Computed values

r2SCAN meta-GGA run on K4BeAs2 (No. 166) finished: G = 8 GPa, elastic modulus (E) = 20 GPa
r2SCAN meta-GGA run on Na2HgGeTe4 (No. 82) finished: G = 5 GPa, elastic modulus (E) = 15 GPa